Computed values

crystal & case & method & average distance between Fe and the ligand's coordinating C [Å] & mean Fe–O(water) bond distance [Å] & number of solute–H···OH₂ hydrogen bonds to the outer waters & number of H-bonds accepted by the solute from the outer waters \\
\hline
aqueous [Fe(CN)4(H2O)2]⁻ & octahedral, doublet, ligand bound by 4 C; ligand, in any protonation state: cyanide & B3LYP-D4/C-PCM with 12 explicit outer waters & 1.943 & 1.990 & 4 & 6 \\